Simulation summary

crystal, case, functional, remark, deformation energy of the surface [eV], deformation energy of the adsorbate [eV], interaction energy of the deformed adsorbate and surface [eV], nonlocal dispersion term of the adsorption energy [eV]
"amorphous SiO2 with 2.1 OSiMe3 and 2.1 OH per nm², with adsorbed WF6", "coverage 0.69 per nm², intact", r2SCAN+rVV10, "distant slab atoms move, so it may depend on the cell's size; one small patch, and a learned potential made the glass; the surface is metastable, as it has a lower form", 0.43, 1.17, -2.25, -0.53